Simulation summary

crystal  symmetry  functional  remark  result
RhPoCl  C2/m  r2SCAN+rVV10  -  layer exfoliation energy 21.6 meV/Å^2; exfoliation energy E$_{exf}$ 91 meV atom⁻¹; IE (monolayer) 5.38 eV; electron affinity of the monolayer 3.96 eV
Sn$_2$TlNaF$_6$  R3, no. 146  r2SCAN+rVV10  -  layer exfoliation energy 12.8 meV/Å^2; exfoliation energy E$_{exf}$ 42 meV atom⁻¹; vacuum level shift ΔE$_{vac}$ across the layer 0.58 eV; vertical distance between the top and bottom atoms of a layer 3.80 Å; relaxation strain of the exfoliated layer -0.6 %
triclinic Na3BiO(OH)4·2H2O  No. 2  r2SCAN+rVV10  -  layer exfoliation energy 43.3 meV/Å^2; exfoliation energy E$_{exf}$ 51 meV atom⁻¹; exfoliation energy without layer relaxation 102.3 meV/Å^2
TcNbS$_4$  Pm, no. 6  r2SCAN+rVV10  -  layer exfoliation energy 22.9 meV/Å^2; exfoliation energy E$_{exf}$ 68 meV atom⁻¹; IE (monolayer) 6.02 eV; electron affinity of the monolayer 5.11 eV
InICl$_2$  P$\bar{1}$, no. 2  r2SCAN+rVV10  -  layer exfoliation energy 9.9 meV/Å^2; exfoliation energy E$_{exf}$ 48 meV atom⁻¹; exfoliation energy E$_{exf}$ referenced to a more stable stacking sequence 11.3 meV/Å^2
C$_{14}$H$_8$Cl$_4$K$_2$O$_5$  C2/c, no. 15  r2SCAN+rVV10  -  layer exfoliation energy 16.4 meV/Å^2; exfoliation energy E$_{exf}$ 13 meV atom⁻¹; IE (monolayer) 6.49 eV; electron affinity of the monolayer 2.57 eV
NbTa$_2$Se$_6$  C2/m, no. 12  r2SCAN+rVV10  -  layer exfoliation energy 22.7 meV/Å^2; exfoliation energy E$_{exf}$ 80 meV atom⁻¹; exfoliation energy E$_{exf}$ referenced to a more stable stacking sequence 25.0 meV/Å^2; single-layer electronic density of states at the Fermi energy 0.44 per eV per atom; monolayer work function 5.16 eV
Pu2Ti2O5Te2  I4/mmm  r2SCAN+rVV10  -  layer exfoliation energy 26.7 meV/Å^2; exfoliation energy E$_{exf}$ 37 meV atom⁻¹; monolayer work function 5.15 eV; net moment μ$_{net}$ of the free-standing layer 9.99 μB per formula unit; vertical distance between the top and bottom atoms of a layer 10.25 Å
CaSnS2F  P4/nmm  r2SCAN+rVV10  -  layer exfoliation energy 27.2 meV/Å^2; exfoliation energy E$_{exf}$ 39 meV atom⁻¹; single-layer electronic density of states at the Fermi energy 0.11 per eV per atom; monolayer work function 5.16 eV; vertical distance between the top and bottom atoms of a layer 11.23 Å
PtTe$_2$  P6$_3$mc, no. 186  r2SCAN+rVV10  -  layer exfoliation energy 24.4 meV/Å^2; exfoliation energy E$_{exf}$ 113 meV atom⁻¹; IE (monolayer) 4.91 eV
Y2Te5  Cmcm  r2SCAN+rVV10  -  layer exfoliation energy 23.1 meV/Å^2; exfoliation energy E$_{exf}$ 31 meV atom⁻¹; single-layer electronic density of states at the Fermi energy 0.16 per eV per atom; monolayer work function 4.92 eV; vertical distance between the top and bottom atoms of a layer 18.05 Å
YbBiBr6  R3  r2SCAN+rVV10  -  layer exfoliation energy 10.8 meV/Å^2; exfoliation energy E$_{exf}$ 59 meV atom⁻¹; IE (monolayer) 7.41 eV
CeBr$_4$  C2/m, no. 12  r2SCAN+rVV10  -  layer exfoliation energy 10.8 meV/Å^2; exfoliation energy E$_{exf}$ 53 meV atom⁻¹; IE (monolayer) 7.64 eV; electron affinity of the monolayer 6.42 eV
ZrInI$_6$  C2, no. 5  r2SCAN+rVV10  -  layer exfoliation energy 12.1 meV/Å^2; exfoliation energy E$_{exf}$ 71 meV atom⁻¹; exfoliation energy E$_{exf}$ referenced to a more stable stacking sequence 12.5 meV/Å^2
Ni$_3$Si$_2$O$_9$H$_4$  P31m, no. 157  r2SCAN+U+rVV10  -  layer exfoliation energy 38.1 meV/Å^2; exfoliation energy E$_{exf}$ 51 meV atom⁻¹; exfoliation energy without layer relaxation 47.1 meV/Å^2; vacuum level shift ΔE$_{vac}$ across the layer 3.66 eV; net moment μ$_{net}$ of the free-standing layer 6 μB per formula unit
PaHSe$_2$  R3m, no. 160  r2SCAN+rVV10  -  layer exfoliation energy 18.8 meV/Å^2; exfoliation energy E$_{exf}$ 61 meV atom⁻¹; IE (monolayer) 6.85 eV
LaYRu  I4mm  r2SCAN+rVV10  -  layer exfoliation energy 94.5 meV/Å^2; exfoliation energy E$_{exf}$ 373 meV atom⁻¹; single-layer electronic density of states at the Fermi energy 0.71 per eV per atom; vacuum level shift ΔE$_{vac}$ across the layer 0.09 eV; net moment μ$_{net}$ of the free-standing layer 0.50 μB per formula unit
Co2Te3Se  C2/m  r2SCAN+rVV10  -  layer exfoliation energy 34.6 meV/Å^2; exfoliation energy E$_{exf}$ 135 meV atom⁻¹; exfoliation energy without layer relaxation 44.5 meV/Å^2; single-layer electronic density of states at the Fermi energy 0.47 per eV per atom; monolayer work function 5.14 eV
SnTiO$_3$  P2$_1$/m, no. 11  r2SCAN+rVV10  -  layer exfoliation energy 40.1 meV/Å^2; exfoliation energy E$_{exf}$ 98 meV atom⁻¹; exfoliation energy without layer relaxation 52.0 meV/Å^2
Ge$_4$SeS$_3$  P$\bar{1}$, no. 2  r2SCAN+rVV10  -  layer exfoliation energy 29.6 meV/Å^2; exfoliation energy E$_{exf}$ 121 meV atom⁻¹; IE (monolayer) 5.30 eV; electron affinity of the monolayer 3.37 eV
C$_4$H$_3$Cl$_4$O$_4$Rb  P$\bar{1}$, no. 2  r2SCAN+rVV10  -  layer exfoliation energy 10.9 meV/Å^2; exfoliation energy E$_{exf}$ 15 meV atom⁻¹; IE (monolayer) 7.37 eV; electron affinity of the monolayer 2.67 eV
Sn(IO3)4  P-1  r2SCAN+rVV10  -  layer exfoliation energy 43.5 meV/Å^2; exfoliation energy E$_{exf}$ 80 meV atom⁻¹; exfoliation energy without layer relaxation 53.9 meV/Å^2
C9H4ClErN2O8  P-1  r2SCAN+rVV10  4f levels left out  layer exfoliation energy 31.7 meV/Å^2; exfoliation energy E$_{exf}$ 35 meV atom⁻¹; IE (monolayer) 5.15 eV; electron affinity of the monolayer 1.51 eV; vertical distance between the top and bottom atoms of a layer 17.55 Å
FeF$_4$  P2$_1$/c, no. 14  r2SCAN+U+rVV10  -  layer exfoliation energy 14.5 meV/Å^2; exfoliation energy E$_{exf}$ 37 meV atom⁻¹; IE (monolayer) 10.48 eV; electron affinity of the monolayer 8.71 eV
La2C  R-3m  r2SCAN+rVV10  -  layer exfoliation energy 71.4 meV/Å^2; exfoliation energy E$_{exf}$ 286 meV atom⁻¹; exfoliation energy E$_{exf}$ referenced to a more stable stacking sequence 72.1 meV/Å^2; single-layer electronic density of states at the Fermi energy 0.92 per eV per atom; monolayer work function 3.53 eV
PTeS3  P21/c  r2SCAN+rVV10  -  layer exfoliation energy 16.2 meV/Å^2; exfoliation energy E$_{exf}$ 81 meV atom⁻¹; IE (monolayer) 5.48 eV
PdNi$_2$Te$_6$  P$\bar{3}$1m, no. 162  r2SCAN+rVV10  -  layer exfoliation energy 36.3 meV/Å^2; exfoliation energy E$_{exf}$ 161 meV atom⁻¹; exfoliation energy E$_{exf}$ referenced to a more stable stacking sequence 36.7 meV/Å^2; single-layer electronic density of states at the Fermi energy 0.50 per eV per atom; monolayer work function 4.58 eV
NiSe$_2$  P$\bar{3}$m1, no. 164  r2SCAN+rVV10  -  layer exfoliation energy 29.9 meV/Å^2; exfoliation energy E$_{exf}$ 108 meV atom⁻¹; IE (monolayer) 5.16 eV; electron affinity of the monolayer 4.97 eV
Ce$_2$CaBr$_6$  C2/m, no. 12  r2SCAN+rVV10  -  layer exfoliation energy 11.2 meV/Å^2; exfoliation energy E$_{exf}$ 56 meV atom⁻¹; IE (monolayer) 4.26 eV; electron affinity of the monolayer 3.72 eV
Ni$_2$LaCa  R3m, no. 160  r2SCAN+rVV10  -  layer exfoliation energy 64.7 meV/Å^2; exfoliation energy E$_{exf}$ 226 meV atom⁻¹; single-layer electronic density of states at the Fermi energy 0.88 per eV per atom; vacuum level shift ΔE$_{vac}$ across the layer 0.03 eV; net moment μ$_{net}$ of the free-standing layer 0.89 μB per formula unit
SnFe$_2$Br$_6$Cl$_2$  P$\bar{3}$, no. 147  r2SCAN+U+rVV10  -  layer exfoliation energy 10.2 meV/Å^2; exfoliation energy E$_{exf}$ 37 meV atom⁻¹; exfoliation energy E$_{exf}$ referenced to a more stable stacking sequence 10.6 meV/Å^2
GdNO$_5$H$_2$  P2$_1$, no. 4  r2SCAN+rVV10  -  layer exfoliation energy 50.6 meV/Å^2; exfoliation energy E$_{exf}$ 65 meV atom⁻¹; exfoliation energy without layer relaxation 61.8 meV/Å^2; IE (monolayer) 8.58 eV